DFT results

Calculations on tetragonal Sn2Ga4FeSc2 [I4/mmm, #139] (+1.5% isotropic strain within the (001) plane) with r²SCAN yield a DOS near EF (about ±0.2 eV) of 0.245 states/eV per atom, a strain energy of 4.171 meV per atom and a mean biaxial stress (tension positive) of 2.283 GPa.